Calculated properties

Formula & Space group & measured & Method & Result \\
\hline
Sc$_{2}$RhSn$_{6}$ & Cmmm & - & r2SCAN & volumetric mass density 7.29 g/cm^3; energy above the convex hull of competing phases 24 meV per atom; cohesion energy 4.11 eV per atom; N(E$_{F}$) 0.48 per eV per atom \\
Cs2NaCmCl6 & Fm-3m & - & r2SCAN & volumetric mass density 3.87 g/cm^3; energy above the convex hull of competing phases -17 meV per atom; cohesion energy 3.82 eV per atom \\
wurtzite LiF & - & LiF (NaCl structure, Fm-3m): cohesive energy 4.26 eV per atom; LiF (cubic, Fm-3m): density 2.64 g/cm³ (298 K) & r2SCAN & volumetric mass density 2.19 g/cm^3; energy above the convex hull of competing phases 32 meV per atom; cohesion energy 4.37 eV per atom \\
Na$_{2}$FeGaO$_{4}$ & R$\bar{3}$m & - & r²SCAN+U & volumetric mass density 4.70 g/cm^3; energy above the convex hull of competing phases 9 meV per atom \\
NiAs-type MnSb & - & density 6.9 g/cm³ (hexagonal, 298 K) & r2SCAN & volumetric mass density 6.79 g/cm^3; cohesion energy 3.12 eV per atom; N(E$_{F}$) 0.407 per eV per atom \\
ordered Hg$_{0.25}$Zn$_{0.75}$S & I$\bar{4}$2m & - & r2SCAN & volumetric mass density 5.19 g/cm^3; energy above the convex hull of competing phases 18 meV per atom; cohesion energy 2.85 eV per atom \\
Yb$_{3}$AsN & Pm$\bar{3}$m & - & r2SCAN & volumetric mass density 9.91 g/cm^3; cohesion energy 4.03 eV per atom; N(E$_{F}$) 0.77 per eV per atom \\
Li$_{2}$MnF$_{5}$ & P$\bar{1}$ & - & r²SCAN+rVV10 & volumetric mass density 3.12 g/cm^3; energy above the convex hull of competing phases 63 meV per atom; cohesion energy 4.39 eV per atom \\
RbNbCl3 & P63/mmc & - & r²SCAN+rVV10 & volumetric mass density 3.68 g/cm^3; energy above the convex hull of competing phases 105 meV per atom; cohesion energy 4.06 eV per atom \\
Sr2MgP2 & P21/c & - & r²SCAN+rVV10 & volumetric mass density 3.28 g/cm^3; energy above the convex hull of competing phases 11 meV per atom; cohesion energy 3.79 eV per atom \\
CaO$_{2}$ & I4/mmm & density 3.23 g/cm³ & r²SCAN+rVV10 & volumetric mass density 3.39 g/cm^3; energy above the convex hull of competing phases 76 meV per atom; cohesion energy 4.79 eV per atom \\
Sm$_{5}$CuPb$_{3}$ & P6$_{3}$/mcm & - & r2SCAN & volumetric mass density 9.23 g/cm^3; energy above the convex hull of competing phases 22 meV per atom; N(E$_{F}$) 0.90 per eV per atom \\